Relaxed structures from a DFT study of Al(CH3)3 adsorbed on Al-terminated γ-TiAl(110) precovered with 4.4 N(CH3)2 per nm²

They can include metastable forms and reference structures, such as a clean host or a free molecule. Learned potentials proposed many of the starting structures, and made any amorphous part.

A slab (Al49C15H45N6Ti36), relaxed in rev-vdW-DF2 with the first 48 atoms held:
151
Lattice="12.1905 0 0 -4.0635 11.2331 0 0 0 30" pbc="T T F"
Al 0 1.404 6
Al 4.064 1.404 6
Al 8.127 1.404 6
Al 0 4.212 6
Al 4.064 4.212 6
Al 8.127 4.212 6
Al 0 7.021 6
Al 4.064 7.021 6
Al 8.127 7.021 6
Al 0 9.829 6
Al 4.064 9.829 6
Al 8.127 9.829 6
Ti 2.032 0 7.404
Ti 6.095 0 7.404
Ti 10.159 0 7.404
Ti 2.032 2.808 7.404
Ti 6.095 2.808 7.404
Ti 10.159 2.808 7.404
Ti -2.032 5.617 7.404
Ti 2.032 5.617 7.404
Ti 6.095 5.617 7.404
Ti -2.032 8.425 7.404
Ti 2.032 8.425 7.404
Ti 6.095 8.425 7.404
Al 0 1.404 8.808
Al 4.064 1.404 8.808
Al 8.127 1.404 8.808
Al 0 4.212 8.808
Al 4.064 4.212 8.808
Al 8.127 4.212 8.808
Al 0 7.021 8.808
Al 4.064 7.021 8.808
Al 8.127 7.021 8.808
Al 0 9.829 8.808
Al 4.064 9.829 8.808
Al 8.127 9.829 8.808
Ti 2.032 0 10.212
Ti 6.095 0 10.212
Ti 10.159 0 10.212
Ti 2.032 2.808 10.212
Ti 6.095 2.808 10.212
Ti 10.159 2.808 10.212
Ti -2.032 5.617 10.212
Ti 2.032 5.617 10.212
Ti 6.095 5.617 10.212
Ti -2.032 8.425 10.212
Ti 2.032 8.425 10.212
Ti 6.095 8.425 10.212
Al 0.03 1.433 11.634
Al 4.064 1.405 11.615
Al 8.096 1.376 11.633
Al -0.017 4.204 11.645
Al 4.087 4.249 11.628
Al 8.12 4.186 11.594
Al -0.022 7.026 11.645
Al 4.085 7.015 11.646
Al 8.127 7.021 11.591
Al -0.023 9.794 11.627
Al 4.08 9.836 11.643
Al 8.134 9.857 11.594
Ti 10.242 0.026 12.959
Ti 2.153 2.833 12.996
Ti 10.071 2.782 12.96
Ti 1.946 5.612 12.981
Ti 6.219 5.63 12.972
Ti 10.117 5.606 13.049
Ti -2.155 8.414 12.97
Ti 2.115 8.428 12.981
Ti 6.138 8.434 13.049
Ti 1.915 11.209 12.993
Ti 2.063 0.012 13.07
Ti 6.065 2.799 13.069
Al 8.118 4.162 14.312
Al 8.134 9.881 14.31
Al -0.001 4.23 14.442
Al 4.091 4.258 14.425
Al -0.062 7.008 14.433
Al 4.121 7.035 14.438
Al -0.024 9.788 14.416
Al 4.067 9.811 14.439
Al 0.031 1.433 14.452
Al 8.092 1.373 14.456
Al 4.07 1.406 14.692
Al 8.125 7.021 14.704
N -0.1 2.849 15.911
N 4.098 5.626 15.903
N -0.046 8.422 15.901
N 4.164 11.185 15.914
H 9.971 2.843 16.117
H -2.145 8.544 16.144
H 6.283 11.196 16.119
H 6.197 5.512 16.178
H 1.998 5.661 16.233
H 2.053 8.382 16.249
H 6.135 0.007 16.329
H 1.992 2.779 16.323
N 4.078 1.419 16.549
N 8.131 7.02 16.566
H 5.495 2.959 16.742
C 10.87 2.957 16.739
C -1.253 8.356 16.748
C 5.385 11.075 16.74
H 8.771 5.025 16.762
C 2.936 5.652 16.808
C 5.295 5.715 16.763
C 1.107 8.389 16.811
H 7.498 9.018 16.767
H -1.403 11.116 16.767
C 1.035 2.821 16.859
C 3.03 11.187 16.863
H -1.358 3.942 17.238
H 5.382 6.728 17.194
H -1.349 7.353 17.201
H 5.425 10.087 17.234
C 3.358 0.482 17.374
C 4.814 2.355 17.361
C 8.503 5.894 17.386
H 1.065 7.469 17.427
C 7.763 8.146 17.389
H 9.443 0.614 17.528
H 7.174 0.826 17.533
H 0.953 1.931 17.507
H 10.874 2.182 17.523
H 1.01 3.711 17.511
H 2.946 4.771 17.469
H 2.984 6.547 17.45
H 1.096 9.268 17.479
H 3.06 10.281 17.493
H 5.226 4.997 17.596
H -1.197 9.096 17.56
H 4.137 3.039 17.92
H -0.018 11.026 17.914
H 9.381 6.113 18.035
H 6.886 7.929 18.039
H 5.426 1.843 18.133
H 7.683 5.583 18.069
H 8.585 8.454 18.072
H 2.766 0.992 18.162
H -0.122 5.637 18.977
H 3.414 8.071 19.231
H 1.529 5.267 19.534
C 0.62 5.842 19.768
H 2.806 9.589 19.938
Al 0.937 7.775 19.987
C 2.772 8.492 20.023
H -1.545 8.55 20.057
H -0.467 9.969 20.084
C -0.586 8.933 20.439
H 0.196 5.421 20.696
H 3.258 8.231 20.979
H -0.686 8.992 21.538

A slab (Al49C15H45N6Ti36), relaxed in rev-vdW-DF2 with the first 48 atoms held:
151
Lattice="12.1905 0 0 -4.0635 11.2331 0 0 0 30" pbc="T T F"
Al 0 1.404 6
Al 4.064 1.404 6
Al 8.127 1.404 6
Al 0 4.212 6
Al 4.064 4.212 6
Al 8.127 4.212 6
Al 0 7.021 6
Al 4.064 7.021 6
Al 8.127 7.021 6
Al 0 9.829 6
Al 4.064 9.829 6
Al 8.127 9.829 6
Ti 2.032 0 7.404
Ti 6.095 0 7.404
Ti 10.159 0 7.404
Ti 2.032 2.808 7.404
Ti 6.095 2.808 7.404
Ti 10.159 2.808 7.404
Ti -2.032 5.617 7.404
Ti 2.032 5.617 7.404
Ti 6.095 5.617 7.404
Ti -2.032 8.425 7.404
Ti 2.032 8.425 7.404
Ti 6.095 8.425 7.404
Al 0 1.404 8.808
Al 4.064 1.404 8.808
Al 8.127 1.404 8.808
Al 0 4.212 8.808
Al 4.064 4.212 8.808
Al 8.127 4.212 8.808
Al 0 7.021 8.808
Al 4.064 7.021 8.808
Al 8.127 7.021 8.808
Al 0 9.829 8.808
Al 4.064 9.829 8.808
Al 8.127 9.829 8.808
Ti 2.032 0 10.212
Ti 6.095 0 10.212
Ti 10.159 0 10.212
Ti 2.032 2.808 10.212
Ti 6.095 2.808 10.212
Ti 10.159 2.808 10.212
Ti -2.032 5.617 10.212
Ti 2.032 5.617 10.212
Ti 6.095 5.617 10.212
Ti -2.032 8.425 10.212
Ti 2.032 8.425 10.212
Ti 6.095 8.425 10.212
Al -0.024 1.368 11.627
Al 4.08 1.414 11.645
Al 8.135 1.43 11.594
Al -0.002 4.213 11.613
Al 4.033 4.184 11.634
Al 8.159 4.24 11.633
Al 4.057 6.994 11.594
Al 8.11 7.013 11.643
Al 0.022 7.056 11.628
Al 0.022 9.824 11.646
Al 4.064 9.83 11.593
Al 8.106 9.833 11.646
Ti 2.116 0.004 12.98
Ti 1.906 2.785 12.993
Ti 6.184 2.837 12.959
Ti -1.915 5.639 12.995
Ti 6.012 5.592 12.958
Ti -2.115 8.419 12.982
Ti 2.151 8.435 12.967
Ti 5.977 11.221 12.973
Ti 6.135 0.01 13.05
Ti 10.192 2.818 13.071
Ti 1.997 5.605 13.069
Ti 6.054 8.417 13.051
Al 8.137 1.455 14.306
Al 4.053 6.971 14.306
Al -0.02 1.359 14.431
Al 4.06 1.387 14.436
Al 4.027 4.19 14.443
Al 8.125 7.037 14.443
Al 0.022 7.061 14.425
Al 0.061 9.842 14.442
Al 8.074 9.817 14.443
Al 8.163 4.244 14.457
Al -0.005 4.213 14.697
Al 4.052 9.827 14.692
N 4.161 2.775 15.895
N 8.019 5.662 15.918
N 0.044 8.427 15.902
N 8.098 11.225 15.912
H 6.282 2.81 16.088
H 5.899 5.646 16.111
H 10.064 0.12 16.161
H 2.139 8.253 16.159
H -2.052 8.478 16.241
H 2.072 2.849 16.321
H 10.108 5.601 16.346
H -1.996 11.178 16.255
N -0.015 4.21 16.555
N 4.067 9.828 16.564
C 5.389 2.667 16.711
H 10.75 2.677 16.747
C 6.793 5.768 16.737
H 7.614 0.626 16.763
H 1.411 5.74 16.77
H 4.666 7.821 16.763
C -1.115 8.464 16.815
C 1.251 8.496 16.751
C 6.892 11.145 16.76
C -2.936 11.194 16.826
C 3.033 2.802 16.851
C 9.147 5.654 16.874
H 5.447 1.673 17.186
H 6.747 6.758 17.228
H 1.372 9.512 17.164
H 6.794 10.133 17.191
C -0.752 3.274 17.367
C 0.719 5.138 17.38
C 4.419 8.695 17.388
C 3.747 10.959 17.371
H 1.119 0.843 17.485
H 3.057 1.911 17.5
H 5.378 3.423 17.514
H 3.124 3.69 17.5
H 9.059 4.78 17.541
H 6.797 4.998 17.527
H 9.118 6.559 17.505
H -1.107 7.582 17.475
H -1.061 9.358 17.455
H -2.988 10.299 17.469
H 11.019 0.632 17.591
H 1.168 7.794 17.596
H -0.077 2.583 17.918
H 0.041 5.825 17.934
H 5.301 8.899 18.034
H 2.795 10.787 17.965
H -1.358 3.786 18.143
H 3.594 8.402 18.072
H 4.537 11.202 18.112
H 1.318 4.617 18.155
H 4.125 0.135 18.539
H 7.551 2.209 18.943
C 0.306 11.116 19.584
H 0.013 10.067 19.749
C 6.991 2.054 19.882
H 6.2 2.82 19.91
Al 6.271 0.219 20.017
H 3.716 0.513 20.214
H 7.694 2.272 20.703
H 2.932 9.043 20.674
H 4.336 10.136 20.711
C 3.259 10.062 20.931
H 3.157 10.162 22.026

A slab (Al49C15H45N6Ti36), relaxed in rev-vdW-DF2 with the first 48 atoms held:
151
Lattice="12.1905 0 0 -4.0635 11.2331 0 0 0 30" pbc="T T F"
Al 0 1.404 6
Al 4.064 1.404 6
Al 8.127 1.404 6
Al 0 4.212 6
Al 4.064 4.212 6
Al 8.127 4.212 6
Al 0 7.021 6
Al 4.064 7.021 6
Al 8.127 7.021 6
Al 0 9.829 6
Al 4.064 9.829 6
Al 8.127 9.829 6
Ti 2.032 0 7.404
Ti 6.095 0 7.404
Ti 10.159 0 7.404
Ti 2.032 2.808 7.404
Ti 6.095 2.808 7.404
Ti 10.159 2.808 7.404
Ti -2.032 5.617 7.404
Ti 2.032 5.617 7.404
Ti 6.095 5.617 7.404
Ti -2.032 8.425 7.404
Ti 2.032 8.425 7.404
Ti 6.095 8.425 7.404
Al 0 1.404 8.808
Al 4.064 1.404 8.808
Al 8.127 1.404 8.808
Al 0 4.212 8.808
Al 4.064 4.212 8.808
Al 8.127 4.212 8.808
Al 0 7.021 8.808
Al 4.064 7.021 8.808
Al 8.127 7.021 8.808
Al 0 9.829 8.808
Al 4.064 9.829 8.808
Al 8.127 9.829 8.808
Ti 2.032 0 10.212
Ti 6.095 0 10.212
Ti 10.159 0 10.212
Ti 2.032 2.808 10.212
Ti 6.095 2.808 10.212
Ti 10.159 2.808 10.212
Ti -2.032 5.617 10.212
Ti 2.032 5.617 10.212
Ti 6.095 5.617 10.212
Ti -2.032 8.425 10.212
Ti 2.032 8.425 10.212
Ti 6.095 8.425 10.212
Al -0.004 1.429 11.627
Al 8.11 1.367 11.607
Al -0.017 4.196 11.599
Al 4.086 4.244 11.65
Al 8.133 4.209 11.552
Al -0.018 7.049 11.637
Al 4.054 7.005 11.639
Al 8.149 7.029 11.6
Al 8.131 9.845 11.611
Al 0.003 9.852 11.629
Al 4.099 1.404 11.65
Al 4.059 9.78 11.66
Ti 10.062 2.769 12.922
Ti 1.986 0.064 12.983
Ti 6.158 2.799 13.007
Ti 2.111 2.855 12.956
Ti 1.91 5.642 13.005
Ti 6.2 5.615 12.961
Ti 10.145 5.632 12.99
Ti -2.077 8.449 13.024
Ti 6.191 8.387 13.039
Ti 6.079 11.196 12.956
Ti 1.967 8.448 13.138
Ti 2.116 11.193 13.119
Al 8.175 4.22 14.201
Al -0.032 4.246 14.285
Al 4.102 7.015 14.339
Al -0.163 9.852 14.276
Al 4.038 1.374 14.508
Al 8.089 9.822 14.47
Al 4.316 9.732 14.6
Al -0.21 1.371 14.667
Al 8.303 1.363 14.706
Al 8.322 6.975 14.728
Al 3.865 4.14 14.763
Al -0.266 6.993 14.797
H 6.323 3.038 15.555
Al 2.046 10.605 15.631
N -0.211 3.02 15.822
N 3.991 5.782 15.905
N -3.986 11.103 16.034
H 1.796 2.547 16.082
N 4.306 2.642 16.12
H 9.927 3.371 16.103
H 1.893 5.891 16.07
H -1.867 11.082 16.245
H 6.076 5.73 16.318
H -1.891 8.626 16.253
C 5.738 2.731 16.436
H 6.135 11.077 16.442
C 10.862 3.523 16.643
N 8.141 6.825 16.575
C 8.386 1.634 16.736
C 0.989 3.014 16.655
H 8.676 4.803 16.736
C 2.779 6.021 16.701
N -0.456 7.147 16.656
C 4.267 9.427 16.662
H 6.095 1.755 16.773
H -1.215 4.601 16.831
C 5.124 5.875 16.842
H 7.279 8.706 16.764
H 5.213 8.873 16.752
H 1.306 4.026 16.932
C -2.772 11.025 16.866
H 8.081 2.652 17.021
H 3.48 8.759 17.039
C 7.08 11.162 16.983
H 9.401 1.51 17.106
H 2.76 7.045 17.106
C -1.242 8.285 17.072
H 5.938 3.459 17.237
H 7.763 0.942 17.317
H 5.127 6.869 17.311
H 4.332 10.28 17.349
H 2.876 1.665 17.409
C 8.454 5.67 17.375
C 7.641 7.888 17.4
H -0.623 9.143 17.401
H -2.769 10.086 17.433
H 11.168 0.881 17.539
C 3.686 2.391 17.457
C 1.51 10.532 17.547
H 1.297 0.602 17.61
H 0.808 2.457 17.589
H 10.816 3.001 17.615
H 2.744 5.33 17.561
H 0.558 5.562 17.636
H 5.013 5.137 17.653
H 7.138 10.36 17.735
H 0.513 10.965 17.714
C 0.069 6.514 17.844
H 3.314 3.318 17.919
H -1.889 8.016 17.928
H 1.471 9.479 17.868
H 7.606 5.389 18.037
H 9.331 5.83 18.037
H 6.798 7.562 18.043
H 4.442 1.97 18.135
H 8.403 8.298 18.096
H 2.221 11.046 18.211
H 0.794 7.161 18.387
H -0.747 6.302 18.567

A slab (Al49C15H45N6Ti36), relaxed in rev-vdW-DF2 with the first 48 atoms held:
151
Lattice="12.1905 0 0 -4.0635 11.2331 0 0 0 30" pbc="T T F"
Al 0 1.404 6
Al 4.064 1.404 6
Al 8.127 1.404 6
Al 0 4.212 6
Al 4.064 4.212 6
Al 8.127 4.212 6
Al 0 7.021 6
Al 4.064 7.021 6
Al 8.127 7.021 6
Al 0 9.829 6
Al 4.064 9.829 6
Al 8.127 9.829 6
Ti 2.032 0 7.404
Ti 6.095 0 7.404
Ti 10.159 0 7.404
Ti 2.032 2.808 7.404
Ti 6.095 2.808 7.404
Ti 10.159 2.808 7.404
Ti -2.032 5.617 7.404
Ti 2.032 5.617 7.404
Ti 6.095 5.617 7.404
Ti -2.032 8.425 7.404
Ti 2.032 8.425 7.404
Ti 6.095 8.425 7.404
Al 0 1.404 8.808
Al 4.064 1.404 8.808
Al 8.127 1.404 8.808
Al 0 4.212 8.808
Al 4.064 4.212 8.808
Al 8.127 4.212 8.808
Al 0 7.021 8.808
Al 4.064 7.021 8.808
Al 8.127 7.021 8.808
Al 0 9.829 8.808
Al 4.064 9.829 8.808
Al 8.127 9.829 8.808
Ti 2.032 0 10.212
Ti 6.095 0 10.212
Ti 10.159 0 10.212
Ti 2.032 2.808 10.212
Ti 6.095 2.808 10.212
Ti 10.159 2.808 10.212
Ti -2.032 5.617 10.212
Ti 2.032 5.617 10.212
Ti 6.095 5.617 10.212
Ti -2.032 8.425 10.212
Ti 2.032 8.425 10.212
Ti 6.095 8.425 10.212
Al 0.03 1.433 11.634
Al 4.064 1.404 11.615
Al 8.096 1.376 11.633
Al -0.017 4.203 11.645
Al 4.087 4.249 11.628
Al 8.12 4.186 11.594
Al -0.022 7.025 11.645
Al 4.085 7.015 11.646
Al 8.128 7.021 11.591
Al -0.023 9.794 11.627
Al 4.08 9.836 11.643
Al 8.134 9.857 11.594
Ti 10.242 0.026 12.959
Ti 2.154 2.833 12.996
Ti 10.071 2.782 12.96
Ti 1.946 5.612 12.981
Ti 6.219 5.629 12.972
Ti 10.117 5.606 13.05
Ti -2.154 8.413 12.971
Ti 2.115 8.428 12.981
Ti 6.138 8.434 13.049
Ti 1.915 11.209 12.993
Ti 2.064 0.012 13.071
Ti 6.065 2.799 13.069
Al 8.118 4.162 14.312
Al 8.135 9.88 14.31
Al -0.001 4.229 14.442
Al 4.092 4.258 14.424
Al -0.062 7.008 14.434
Al 4.121 7.035 14.438
Al -0.024 9.786 14.417
Al 4.067 9.81 14.438
Al 0.031 1.432 14.452
Al 8.092 1.373 14.456
Al 4.071 1.406 14.692
Al 8.125 7.02 14.704
N -0.1 2.848 15.911
N 4.098 5.625 15.902
N -0.044 8.42 15.903
N 4.164 11.185 15.914
H 9.971 2.843 16.118
H -2.143 8.537 16.148
H 6.283 11.195 16.118
H 6.197 5.513 16.178
H 1.999 5.658 16.23
H 2.055 8.381 16.25
H 6.136 0.008 16.329
H 1.992 2.776 16.322
N 4.079 1.418 16.55
N 8.131 7.02 16.566
H 5.496 2.959 16.742
C 10.87 2.957 16.739
C 5.386 11.075 16.74
H 8.773 5.025 16.761
C 2.935 5.649 16.806
C 5.295 5.715 16.763
C -1.25 8.353 16.751
C 1.11 8.389 16.812
H 7.498 9.018 16.767
H -1.401 11.114 16.768
C 1.036 2.819 16.859
C 3.031 11.187 16.863
H -1.357 3.942 17.238
H 5.381 6.728 17.194
H -1.342 7.352 17.208
H 5.426 10.087 17.234
C 3.36 0.481 17.374
C 4.814 2.355 17.362
C 8.504 5.894 17.385
H 2.982 6.543 17.449
H 1.068 7.469 17.429
C 7.762 8.146 17.389
H 9.444 0.613 17.528
H 7.175 0.827 17.533
H 0.953 1.929 17.505
H 10.874 2.181 17.523
H 1.011 3.708 17.511
H 2.946 4.767 17.466
H 1.098 9.268 17.48
H 3.061 10.282 17.493
H 5.225 4.997 17.596
H -1.195 9.095 17.562
H 4.137 3.039 17.921
H -0.016 11.025 17.914
H 9.381 6.114 18.035
H 6.886 7.928 18.038
H 5.426 1.843 18.133
H 7.684 5.582 18.069
H 8.585 8.453 18.072
H 2.767 0.99 18.162
H -0.077 5.611 18.982
H 3.458 8.04 19.213
H 1.569 5.236 19.55
C 0.662 5.817 19.776
H 2.86 9.559 19.925
Al 0.986 7.75 19.984
C 2.823 8.462 20.009
H -1.493 8.534 20.06
H -0.409 9.949 20.082
C -0.532 8.915 20.439
H 0.23 5.403 20.704
H 3.315 8.199 20.962
H -0.628 8.975 21.538

A slab (Al49C15H45N6Ti36), relaxed in rev-vdW-DF2 with the first 48 atoms held:
151
Lattice="12.1905 0 0 -4.0635 11.2331 0 0 0 30" pbc="T T F"
Al 0 1.404 6
Al 4.064 1.404 6
Al 8.127 1.404 6
Al 0 4.212 6
Al 4.064 4.212 6
Al 8.127 4.212 6
Al 0 7.021 6
Al 4.064 7.021 6
Al 8.127 7.021 6
Al 0 9.829 6
Al 4.064 9.829 6
Al 8.127 9.829 6
Ti 2.032 0 7.404
Ti 6.095 0 7.404
Ti 10.159 0 7.404
Ti 2.032 2.808 7.404
Ti 6.095 2.808 7.404
Ti 10.159 2.808 7.404
Ti -2.032 5.617 7.404
Ti 2.032 5.617 7.404
Ti 6.095 5.617 7.404
Ti -2.032 8.425 7.404
Ti 2.032 8.425 7.404
Ti 6.095 8.425 7.404
Al 0 1.404 8.808
Al 4.064 1.404 8.808
Al 8.127 1.404 8.808
Al 0 4.212 8.808
Al 4.064 4.212 8.808
Al 8.127 4.212 8.808
Al 0 7.021 8.808
Al 4.064 7.021 8.808
Al 8.127 7.021 8.808
Al 0 9.829 8.808
Al 4.064 9.829 8.808
Al 8.127 9.829 8.808
Ti 2.032 0 10.212
Ti 6.095 0 10.212
Ti 10.159 0 10.212
Ti 2.032 2.808 10.212
Ti 6.095 2.808 10.212
Ti 10.159 2.808 10.212
Ti -2.032 5.617 10.212
Ti 2.032 5.617 10.212
Ti 6.095 5.617 10.212
Ti -2.032 8.425 10.212
Ti 2.032 8.425 10.212
Ti 6.095 8.425 10.212
Al -0.023 1.368 11.627
Al 4.08 1.414 11.644
Al 8.135 1.43 11.594
Al -0.002 4.213 11.613
Al 4.033 4.184 11.634
Al 8.159 4.241 11.633
Al 4.056 6.994 11.594
Al 8.111 7.013 11.643
Al 0.022 7.056 11.628
Al 0.022 9.825 11.646
Al 4.064 9.83 11.593
Al 8.106 9.833 11.646
Ti 2.116 0.004 12.98
Ti 6.136 0.011 13.05
Ti 1.907 2.786 12.993
Ti 6.184 2.837 12.959
Ti -1.915 5.64 12.995
Ti 6.012 5.592 12.959
Ti -2.115 8.419 12.982
Ti 2.15 8.435 12.967
Ti 5.978 11.222 12.972
Ti 10.192 2.818 13.071
Ti 1.996 5.606 13.069
Ti 6.055 8.417 13.05
Al 8.137 1.455 14.305
Al 4.053 6.971 14.306
Al -0.019 1.359 14.43
Al 4.06 1.387 14.435
Al 4.027 4.189 14.444
Al 8.125 7.037 14.443
Al 0.022 7.063 14.427
Al 0.061 9.842 14.441
Al 8.073 9.817 14.442
Al 8.164 4.244 14.457
Al -0.004 4.213 14.697
Al 4.054 9.827 14.689
N 4.161 2.773 15.895
N 8.021 5.662 15.918
N 0.046 8.43 15.904
N 8.098 11.226 15.911
H 6.282 2.808 16.087
H 5.9 5.644 16.111
H 10.065 0.125 16.157
H 2.141 8.26 16.158
H -2.049 8.485 16.247
H 2.072 2.843 16.324
H 10.11 5.603 16.345
H -1.997 11.177 16.256
N -0.011 4.213 16.555
N 4.071 9.828 16.56
C 5.389 2.665 16.711
C 6.794 5.767 16.737
H 7.617 0.626 16.756
H 10.752 2.681 16.751
H 1.416 5.741 16.766
H 4.661 7.817 16.763
C -1.111 8.47 16.819
C 1.254 8.501 16.751
C 6.892 11.148 16.757
C -2.937 11.193 16.826
C 3.033 2.795 16.852
C 9.149 5.656 16.874
H 5.447 1.669 17.185
H 6.747 6.756 17.228
H 1.373 9.516 17.165
H 6.791 10.137 17.189
C -0.749 3.279 17.369
C 0.724 5.141 17.378
C 4.421 8.695 17.386
C 3.755 10.961 17.366
H 1.117 0.842 17.486
H 3.059 1.9 17.497
H 5.379 3.419 17.514
H 3.124 3.679 17.506
H 9.061 4.782 17.542
H 6.799 4.997 17.527
H 9.119 6.561 17.504
H -1.104 7.589 17.48
H -1.054 9.366 17.458
H -2.99 10.298 17.468
H 11.019 0.636 17.588
H 1.173 7.797 17.595
H -0.074 2.587 17.921
H 0.048 5.829 17.932
H 5.307 8.896 18.027
H 2.807 10.79 17.965
H -1.353 3.792 18.145
H 3.598 8.408 18.075
H 4.551 11.209 18.099
H 1.324 4.62 18.153
H 4.16 0.204 18.648
H 7.592 2.24 18.88
H 0.161 10.035 19.741
C 0.406 11.105 19.653
C 7.065 2.092 19.839
H 6.265 2.848 19.882
Al 6.375 0.249 20.026
H 3.827 0.415 20.368
H 7.792 2.33 20.632
H 3.102 9.098 20.702
H 4.482 10.222 20.694
C 3.412 10.128 20.937
H 3.33 10.243 22.032
